[MACE-MPA-0 (machine-learned potential)] ordered In0.4Ga0.6N [I-4m2], N-site P (P_{N}) (site 2 of 3), 1 in 25: substitution energy = 1.01 eV
[HSE] Mn-Fe-Al compound MnFeAl [P4/nmm]: net magnetic moment = 1.93 μB/atom
[GAM] Ag-Zn-Ga compound Ag6ZnGa5 [C2/m], (010) surface, 13.1 Å film: density of states within about 0.2 eV of the Fermi level = 0.343 states/eV per atom
[GGA-PBEsol] Ti2MoGe2Si4, (001)-oriented slab, about 13 Å thick (on the ordered crystal's own axes), with Ni for the outermost Si: work function = 4.39 eV
[WC] InGaAlP3 (indium gallium aluminum phosphide) [Pm], Ga-site Sb (Sb_{Ga}) (site 1 of 2), 1 in 4 (remark: doubtful: it includes the strain energy of another functional's geometry): substitution energy = 2.33 eV
[r²SCAN] Cu-Ir-In compound CuIrIn4 [P4/mmm]: density = 9.369 g/cm³, mean distance to the nearest neighbour = 2.740 Å, mean distance from Ir to its 8 nearest neighbours = 2.740 Å, mean distance from Cu to its 8 nearest neighbours = 2.740 Å
[HSEsol] NiZnGa [Pmmm]: density of states within about 0.4 eV of the Fermi level = 0.288 states/eV per atom
[r²SCAN] In2Al3As4Sb [I-4m2], neutral Li interstitial (Li_{i}), 30-atom cell, from the pure elements: formation energy = 0.46 eV
[r2SCAN+rVV10] Nb5WC3 (niobium tungsten carbide) [P3m1], W-site vanadium, 1 in 4: density of states within about 0.4 eV of the Fermi level = 0.397 states/eV per atom
[HSE] Sr2YO3 (strontium yttrium oxide) [C2/m]: density of states within about 0.4 eV of the Fermi level = 0.203 states/eV per atom
[vdW-DF3-opt2] Ta2S (tantalum sulfide), nanosheet: work function = 4.14 eV
[DFT-LDA] CsRbO (cesium rubidium oxide) [R3m], (11-20) surface, 10.3 Å film (remark: doubtful: it includes the strain energy of another functional's geometry): surface energy = 0.32 J/m2
[GGA-PBEsol] FrCdP (francium cadmium phosphide) [P4/nmm]: volume = 30.0 Å³/atom
[PBEsol+D3(BJ)] CdAl4SbAsP2Se [Pm]: calculated band gap = 0.68 eV
[HSE] AgMnSe2 (silver manganese selenide) [P-3m1]: net magnetic moment = 1.00 μB/atom
[r²SCAN] FeCo2Ga [Fm-3m], Ti substituting for Ga, 1 in 8 (remark: doubtful): density of states within about 0.4 eV of the Fermi level = 0.403 states/eV per atom, spin polarisation near the Fermi level = -7.49 %, net spin moment of the cell = 41.39 μB, largest spin moment on one atom = 3.023 μB